{"formula": "AlClI2", "sg": "#1", "xc": "rVV10", "V/N [Å^3/atom]": 32.3}